Crystal & System & Functional & Remark & Thermochemical threshold energy at 0 K [eV] \\
\hline
gas-phase dissociative ionization e⁻ + TaCl5(thf) → TaCl5⁺ + THF + 2 e⁻ & thf: tetrahydrofuran & ωB97M-V//ωB97X-D3(BJ) & not checked against measurements & 11.45 \\